[HSE06 hybrid DFT] rhombohedral IrRh2Pt (No. 166), (11-20) slab, slab thickness = 4.1 Å (remark: doubtful: it includes the strain energy of another functional's geometry): surface energy = 2.6 J m-2
[HSEsol] tetragonal MgLaPdSi2 (No. 119): N(E) within ~0.4 eV of EF = 0.206 states/eV per atom
[HSE06 hybrid DFT] triclinic ordered GaP0.625As0.375 (No. 1), point defect Ge_As (site 3 of 3), 1-in-6 replacement: calculated largest eigenvalue gap in the neighborhood of the Fermi level = 1.486 eV, calculated energy separation between the highest filled and lowest empty states = 0.000 eV
[optPBE-vdW] Ba2CuO4 (I4/mmm), neutral H interstitial, 35-atom cell (remark: doubtful: the average over energy may be far from the value at the Fermi level itself, and can even change the other way): N(E) within ~0.4 eV of EF = 0.504 states/eV per atom